crystal, symmetry, system, functional, electron work function [eV]
Y4CTe2, C2/m, "(001) surface, 21.8 Å film", r2SCAN+SOC, 2.73